## BiZnF₆ in R3̄, No. 148
r2SCAN+rVV10, for the best-conducting or the mean polarisation results
photon energy at which the interband ε2 reaches 1 for the best-conducting or the mean polarization: 1.80 eV
lowest plasmon energy ħω_p (highest-conductivity or averaged polarization): 1.18 eV